Calculated properties

MoSrF6 (space group R-3)
functional: r²SCAN+U
elastic constant (C11): 8.3 GPa
elastic constant (C12): 0.1 GPa
elastic constant (C13): 7.7 GPa
elastic constant (C33): 32.9 GPa
elastic constant (C44): 16.9 GPa
elastic constant (C14): -7.6 GPa

Ba5As2O2 (space group Ima2)
functional: r²SCAN+rVV10
elastic constant (C44): 23.5 GPa
elastic constant (C55): 16.0 GPa
elastic constant (C66): 19.5 GPa

orthorhombic potassium thioantimonate
functional: r²SCAN+rVV10
elastic constant (C44): 8.0 GPa
elastic constant (C55): 0.6 GPa
elastic constant (C66): 7.7 GPa

YLa2CaS4 (space group P2/m)
functional: DFT (r2SCAN)
elastic constant (C46): 24.9 GPa